{"formula": "(2×1) Si(100) with H on every dimer atom, one each", "case": "etch step (*Ge)2(*GeH)SiH + F2(g) → (*Ge)(*GeH)SiHF + *GeF (F2 breaking the Si-Ge back bond; Ge in place of three of the site's Si neighbours), cell area 1.18 nm²", "xc": "r²SCAN+rVV10", "ZPVE correction to ΔE_rxn (product relative to separated reactants) [eV]": 0.06}